Computed values

## Nb, slab cut parallel to the (110) plane, ≈12 Å thick, Nb → Fe substitution at the outermost Nb sites
DFT (PBEsol) results
workfunction: 4.11 eV

## Sn2Si2Ge3C(010) surface [Cm], 7.8 Å thick film
DFT (PBEsol) results
workfunction: 4.27 eV

## CoNiSnSi(110) surface [P4mm], 9.1 Å thick film
DFT (PBEsol) results
workfunction: 4.60 eV

## CoNiSi4, (100) film, about 8 Å thick ({110} on the underlying cubic axes)
DFT (PBEsol) results
workfunction: 5.03 eV

## Ru, slab cut parallel to the (111) plane, thickness t ≈ 13 Å
r2SCAN meta-GGA results
workfunction: 5.00 eV

## VCrSe2(10-10) surface [P-3m1], 6.3 Å thick film
vdW-DF-cx results
remark: not the ground state
workfunction: 4.46 eV

## Li2Ga(010) surface [Cmcm], 9.4 Å thick film
PBEsol+D3(BJ) results
workfunction: 3.64 eV

## LiHg3 [P63/mmc], (0001) surface, 4.8 Å film
DFT (PBEsol) results
remark: doubtful
workfunction: 3.98 eV